B2 RhGa [Pm-3m] | r2SCAN | D_calc 10.59 g/cm^3 | ΔE vs. competing phases -59 meV atom⁻¹ | cohesive energy (E_coh) 4.87 eV atom⁻¹ | density of states at the Fermi energy 0.30 per eV per atom
LaVN3 [P1] | r2SCAN | D_calc 5.98 g/cm^3 | ΔE vs. competing phases 52 meV atom⁻¹ | cohesive energy (E_coh) 5.85 eV atom⁻¹